First-principles data

## SrAcScO4 (I4mm)
DFT (r2SCAN) results
average QTAIM charge of Sr: 1.58 e
average QTAIM charge of Sc: 2.04 e
average QTAIM charge of Ac: 2.23 e
average QTAIM charge of O: -1.46 e

## CaYPt2In4 (Amm2)
DFT (r2SCAN) results
average QTAIM charge of Ca: 1.39 e
average QTAIM charge of Y: 1.71 e
average QTAIM charge of Pt: -1.67 e
average QTAIM charge of In: 0.06 e

## Sr2Au4Ga3Sn (P-4m2)
DFT (r2SCAN) results
average QTAIM charge of Sr: 1.45 e
average QTAIM charge of Au: -1.05 e
average QTAIM charge of Ga: 0.33 e
average QTAIM charge of Sn: 0.30 e

## NaMn2Mo2O10H3 (C2/m)
r²SCAN+U results
average QTAIM charge of Na: 0.91 e
average QTAIM charge of Mn: 1.60 e
average QTAIM charge of Mo: 2.74 e
average QTAIM charge of O: -1.15 e
average QTAIM charge of H: 0.64 e

## La5Co2Al3 (Cmcm)
DFT (r2SCAN) results
average QTAIM charge of La: 0.92 e
average QTAIM charge of Co: -1.89 e
average QTAIM charge of Al: -0.28 e

## Sn2(SO4)3 (R-3)
DFT (r2SCAN) results
average QTAIM charge of Sn: 2.20 e
average QTAIM charge of S: 4.08 e
average QTAIM charge of O: -1.39 e

## Pu2Ti2O5S2 (I4/mmm)
DFT (r2SCAN) results
average QTAIM charge of Pu: 2.00 e
average QTAIM charge of Ti: 2.28 e
average QTAIM charge of O: -1.23 e
average QTAIM charge of S: -1.20 e

## CoNiZn2 (I4/mmm)
DFT (r2SCAN) results
average QTAIM charge of Co: 0.02 e
average QTAIM charge of Ni: -0.30 e
average QTAIM charge of Zn: 0.14 e